First-principles data

[r2SCAN on HSE06 geometries] m-zirconium(IV) oxide, Li_Zr, charge -2, spin 1/2, about C1 symmetry, nucleus: Zr with 7 O at 2.03 to 2.25 Å, 2.17 Å from the atom with the most spin (remark: this charge is never the stable one; the sign means little, as η is near 1): quadrupolar coupling constant of ⁹¹Zr = 11.7 MHz